| compound | space group | case | functional | remark | result |
|---|---|---|---|---|---|
| a-SiN (atomic ratio Si:N = 42.9:57.1) | - | point defect Ru_Si, average over sites | HSE06 | this method missed its lab check in oxides; a learned potential made the glass; only 3 of 6 sites gave a value | vertical level above valence band (charge +2 to +1) 0.79 eV; vertical level below conduction band (charge +2 to +1) 3.37 eV |
| alpha-Na2MgPb | - | electrons | r2SCAN+SOC | The undoped crystal's own electrons and holes change the coefficient by 10 μV/K or more up to 10²⁰ per cm³ at 300 K, up to 10²⁰ at 600 K and up to 10²⁰ at 900 K, and the second set's often at heavier doping and lower temperature too. Those values, of which some even have their sign reversed, hang on the overlap, and on giving electrons and holes the same relaxation time. r2SCAN can close a real gap. HSE06 gives these bands no gap | Seebeck coefficient at 300 K (doping 1e+20 per cm³) -3 μV/K |
| Ra2GdOsO6 | Fm-3m | - | r2SCAN+SOC | - | orbital moments (spins along c, Gd) 0.034 μB; orbital moments (spins along c, Os) -0.079 μB; orbital moments (spins along [110], Gd) 0.016 μB; orbital moments (spins along [110], Os) -0.078 μB; orbital moments (spins along [110], O) 0.008 μB |
| CaCuSF | P4/nmm | Mn on Cu's site, in the growth that favours it most | r2SCAN with HSE06 band edges | - | formation energy with Fermi level in mid gap 1.35 eV |
| interface between a-Al0.8Lu0.2O1.5 and GaN | - | - | r²SCAN | a learned potential made the glass | insulator density 4.456 g/cm³; insulator's optical permittivity 2.887 |
| Ca3Ga2Ge3O12 | Ia-3d | at 600 K | r²SCAN | - | lattice thermal conductivity 4.1 W/(m K); isotopically pure lattice thermal conductivity 4.1 W/(m K); lattice thermal conductivity in 100 nm grains 3.2 W/(m K); lattice thermal diffusivity 1.2 mm²/s; isochoric heat capacity 3.30 MJ/(m³ K); heat capacity weighted anharmonic linewidth percent of frequency 3.1 |
| Pd8AuGe2 | Immm | - | r²SCAN | - | field gradient Vzz (Au) 2.97 ×10²¹ V/m²; field gradient's asymmetry (Au) 0.12; quadrupole coupling size (Au) 39.3 MHz; highest NQR line (Au) 19.7 MHz |
| Rb2BiMoO4(PO4) | Ibca | temp. 300 K | r²SCAN | - | frequency below which heat is carried in 100 nm grains (90%) 796 cm-1 |
| La3MnFe8 | R3m | - | r2SCAN+SOC | - | orbital moments (spins along c, Mn) -0.005 μB; orbital moments (spins along a, Mn) 0.000 μB |
| sulphotsumoite (Bi3Te2S) | - | - | r2SCAN+SOC | The undoped crystal's own electrons and holes change the coefficient by 10 μV/K or more up to 10¹⁹ per cm³ at 300 K, up to 10²⁰ at 600 K and up to 10²⁰ at 900 K, and the second set's often at heavier doping and lower temperature too. Those values hang on the gap, and on giving electrons and holes the same relaxation time. r2SCAN usually makes a gap too narrow. HSE06 gives these bands a gap of 0.04 eV | undoped Seebeck coefficient (900 K) 0 μV/K |
| Ca3Ga2N4 | C2/c | interstitial Ga, in the growth that favours it most | r2SCAN with HSE06 band edges | - | formation energy with Fermi level at valence band top (charge +3) -0.62 eV |
| Co3Ni2Pt4 | C2/m | - | r²SCAN | - | field gradient Vzz (Ni) 2.11 ×10²¹ V/m²; field gradient's asymmetry (Ni) 0.53; quadrupole coupling size (Ni) 8.26 MHz; highest NQR line (Ni) 4.32 MHz |
| CoMo2S4 | C2/c | - | r²SCAN | - | mean field temperature 232 K; magnon bandwidth 52 meV; fastest magnon speed 16 km/s; slowest magnon speed 1.5 km/s |
| Hf2Mn2Al | P4/mbm | - | r2SCAN+SOC | - | magnetic anisotropy constant 2.17 MJ/m³; magnetic anisotropy energy 0.59 meV per magnetic atom; magnetic anisotropy field 7.8 T; magnetic hardness parameter 2.35; bound on the energy product 99 kJ/m³ |
| CrFe3Rh12 | P4/mmm | - | r2SCAN+SOC | - | magnetic anisotropy constant 0.53 MJ/m³; magnetic anisotropy energy 0.18 meV per magnetic atom; magnetic anisotropy field 2.3 T; magnetic hardness parameter 1.38; bound on the energy product 69 kJ/m³ |
| Rb2AuBi | Cmcm | 197Au Mössbauer spectrum | r2SCAN+rVV10 | - | quadrupole splitting (Au) -4.73 mm/s; field gradient Vzz (Au) -44.5 ×10²¹ V/m²; field gradient's asymmetry (Au) 0.11 |